XeF2 adsorbed on fluorinated bixbyite In2O3(111), with 3.4 bridging F per nm², coverage 0.56 per nm², reacted: split into XeF (on O) and F (on In), 1 Xe-F bond opened by rev-vdW-DF2//r²SCAN+rVV10 (remark: not checked against measurements; other products may be lower) -> reactive adsorption energy from the gas (negative if exothermic) -0.88 eV